First-principles data

compound & symmetry & system & theory & remark & result & observed \\
\hline
Heusler Co2MnSn & - & - & DFT-r2SCAN & - & density 9.19 g/cm³; energy above competing phases -19 meV/atom; cohesive energy 4.12 eV/atom; states at Fermi level 0.38 per eV per atom & - \\
Zn(NH2)Cl & Pna21 & - & DFT-r2SCAN & - & density 2.93 g/cm³; cohesive energy 3.17 eV/atom & - \\
CaMg3Ti4O12 & R3 & - & DFT-r2SCAN & - & bulk modulus 168 GPa & - \\
MgAl2S4 (magnesium thioaluminate) & R-3m & - & HSE06+D3 & - & energy of formation -1.3 eV/atom & - \\
Na9RhSi6O18 & R3c & - & r2SCAN+rVV10 & - & net moment 0.0 μB/atom & - \\
AuGaO2 & R-3m & - & DFT-r2SCAN & - & bulk modulus 179 GPa & - \\
CdIn2SnAs4 & I-4 & - & r2SCAN+rVV10 & - & volume 28 Å³/atom & - \\
RuOsB2 & P-6m2 & - & DFT-r2SCAN & - & depth of absorption at 30.4 nm by TDDFT 19.1 nm; depth of absorption at 58.4 nm by TDDFT 4.6 nm; reflectance at 30.4 nm by TDDFT 1.65 %; reflectance at 58.4 nm by TDDFT 36.4 % & - \\
BaAu12 & Fm-3c & - & DFT-r2SCAN & - & energy of formation -0.2 eV/atom & - \\
Ca2Ti3O8 & C2/m & - & DFT-HSE06 & - & calculated least direct gap 4.63 eV & - \\
Zn2NiO4 & P4122 & - & r2SCAN+U & - & bulk modulus 190 GPa & - \\
LiNbO3-type zinc tin trioxide & - & - & DFT-HSE06 & - & calculated band gap 3.2 eV & band gap 3.4 eV \\
Cs4Al2O4(O2) & C2 & - & r2SCAN0 & without LO-TO splitting & top optical phonon 963 cm-1 & - \\
Lu2NiB3C3Bi & R3 & - & DFT-r2SCAN & - & volume 15 Å³/atom & - \\
YMnTe4 & P4/nmm & transition: Néel & r2SCAN+rVV10 fit to orders, Monte Carlo & - & Néel temperature by the fit to orders 375 K & - \\
ZnInGeAs3 & C222_1 & - & DFT-HSE06 & - & calculated band gap 0.7 eV & - \\
Li4CuAl4Si3 & P-43m & - & r2SCAN, from the optical spectrum & - & plasma energy of the free electrons 4.64 eV & - \\
NF3 (nitrogen(III) fluoride) & Pnma & (1 1 0)-oriented surface & r2SCAN+rVV10 & - & surface energy 0.1 J/m2 & - \\
Mg4Zr7N11 & C2/m & - & r2SCAN+rVV10 & - & least plasma energy over polarisations 3.09 eV; ratio of the second-greatest to the greatest of the three principal plasma energies 0.74; share of sunlight that a flat surface absorbs 56 %; transmittance of daylight through a film 10 nm thick 79 %; plasmonic quality −ε1/ε2 at 1064 nm 2.01; reflectance at 1064 nm 68 % & - \\
CsSbTe4 & P-1 & - & r2SCAN+rVV10 & - & calculated band gap 0.6 eV & - \\
In4Al2S9 & P6_3cm & carriers: electrons & DFT-HSE06 & - & least vertical distance from the electrons' band to the next, near its edge, in HSE06, up to 5 eV 0.00 eV; limited density-of-states mass of the electrons in HSE06 1.74 mₑ & - \\
Sn17Te7S24Cl20 & P1 & - & r2SCAN+rVV10 & - & calculated band gap 0.1 eV & - \\
ErCoB4 & Cmmm & - & DFT-r2SCAN & - & shear modulus 185 GPa; Young's modulus 424 GPa & - \\
ScAlO3 (scandium orthoaluminate) & C2/m & temperature: 300, grain: 20 & Boltzmann equation in PET-MAD, on a structure that the potential relaxed and DFT didn't & - & mean lattice thermal conductivity at 300 K by the Boltzmann equation in a learned potential 23.54 W/(m K); lattice thermal conductivity in its best direction at 300 K by the Boltzmann equation in a learned potential 34.15 W/(m K); lattice thermal conductivity in its worst direction at 300 K by the Boltzmann equation in a learned potential 15.03 W/(m K); ratio of the best direction's lattice thermal conductivity to the worst's at 300 K by the Boltzmann equation in a learned potential 2.27; mean lattice thermal conductivity with one isotope of each element at 300 K by the Boltzmann equation in a learned potential 23.56 W/(m K); mean width of the phonons, as a share of their frequency, at 300 K by the Boltzmann equation in a learned potential 0.95 % & - \\
Ba2AgF8 & Immm & - & DFT-r2SCAN & - & bulk modulus 48 GPa & - \\
(1 1 6) chalcopyrite BeGeP2 surface & - & - & DFT-r2SCAN & - & surface energy 1.2 J/m2 & - \\
Ca2V2O7 (calcium pyrovanadate) & P-1 & - & DFT-r2SCAN & - & bulk modulus 76 GPa & - \\
ZnBe2Te3 & Imm2 & temperature: 300 & Boltzmann equation in PET-MAD, on a structure that the potential relaxed and DFT didn't & - & share of the lattice thermal conductivity that is tunnelling between modes at 300 K by the Boltzmann equation in a learned potential 0.38 %; share of the heat-carrying phonons' scattering that is by four-phonon collisions at 300 K by the Boltzmann equation in a learned potential 8.3 %; free path beyond which half of the heat is carried at 300 K by the Boltzmann equation in a learned potential 221.2 nm; lattice thermal conductivity along a at 300 K by the Boltzmann equation in a learned potential 19.95 W/(m K); lattice thermal conductivity along b at 300 K by the Boltzmann equation in a learned potential 24.42 W/(m K); lattice thermal conductivity along c at 300 K by the Boltzmann equation in a learned potential 21.99 W/(m K) & - \\
ReOs3 & P6_3/mmc & - & DFT-r2SCAN & - & energy of formation -0.1 eV/atom & - \\
CaIn9 & P63mc & - & DFT-PBEsol & - & energy of formation -0.1 eV/atom & - \\
SrDyAuSe3 & Pnma & - & r2SCAN+rVV10 & - & volume 25 Å³/atom & - \\
Mn3As & Cmcm & - & DFT-r2SCAN & - & energy of formation -0.3 eV/atom & - \\